r2SCAN run on Se4 Ta1 W1, nanosheet finished: theoretical band gap = 0.00 eV